{"formula": "monoclinic SrAs2O6", "sg": "C2/m, monoclinic", "xc": "TASK", "theoretical energy gap [eV]": 3.60}
{"formula": "Hf2N2S", "sg": "Immm", "xc": "DSH", "theoretical energy gap [eV]": 3.43}